Simulation summary

RPBE at r²SCAN's lattice gives N in an interstitial position complexed with substitutional C (Nᵢ–C_Si) in Si-I (charge state 0, C1 symmetry) a ⟨d(N–Si)⟩ (defect N, 3 neighbors, 64-site cell, 1 k-point) of 1.780 Å and a ⟨d(C–Si)⟩ (defect C, 2 neighbors, 64-site cell, 1 k-point) of 1.956 Å.